DFT results

At the DFT-r2SCAN level, Mg₄Au₈Al₃Si (space group Pm3̄m) shows a calculated density of 11.09 g/cm^3, an average nearest-neighbor distance ⟨dNN⟩ of 2.773 angstrom, a unit-cell edge length a of 6.438 angstrom and an Au-site bond length averaged over the 14 nearest neighbours of 2.973 angstrom. At the BLYP level, Fe4PtPd2Ni3 (space group P4mm) shows a magnetic moment of 1.38 μ_B/atom. At the DFT-PBEsol level, Hf6CrSn2 (space group P-62m) shows an average volume per atom of 20.3 A^3/atom. At the DFT-r2SCAN level, TiNi₇ (space group P6̄m2) (remark: doubtful; without LO-TO splitting) shows a maximum zone-center phonon frequency (no LO-TO splitting) of 292 cm-1.